First-principles data

When Na$_{4}$Pu$_{3}$SbS$_{8}$ (R$\bar{3}$m, #166) is calculated with r2SCAN meta-GGA, the energy separation to the next valence band of the same spin is 0.00 eV and the E$_{VBM}$ − E$_{VBM}$(opposite spin) is 0.86 eV.